Calculated properties

When a (110)-oriented film of Zr2NbAg (ca. 7 Å thick, outermost silver exchanged for lithium) is calculated with HSE06, the calculated band gap is 0.00 eV.
When the (100) face of In4AlN5 [I-4m2, tetragonal] (5.1 Å thick) is calculated with HSE06 (remark: doubtful: the cells may differ in a second way, such as a distortion that only some of them made, so their differences needn't come from the stated change), the calculated band gap is 1.25 eV.
When Ti2TaMn3 [P4/mmm, tetragonal] is calculated with PBEsol+DMFT, the calculated band gap is 0.00 eV.
When CaAu2GeS4 [I222, orthorhombic] is calculated with sX-LDA, the calculated band gap is 1.78 eV.
When PtRh3Al4 [Im-3m, cubic] is calculated with HSE06, the calculated band gap is 0.00 eV.
When Hf2Mo3Ge4 [P2_1/c, monoclinic] is calculated with HISS, the calculated band gap is 0.00 eV.
We ran optPBE-vdW on the (010) face of CaNi2P4 [Fddd, orthorhombic] (6.9 Å thick) and found that its calculated band gap is 0.00 eV.
When the (10-10) face of YAgAl [P-62m, hexagonal] (18.6 Å thick) is calculated with r²SCAN+SOC, the calculated band gap is 0.00 eV.